DFT results

## FrTh2As3 in P-6m2, No. 187
r2SCAN+rVV10 results
magnetic moment: 0.0 μ_B/atom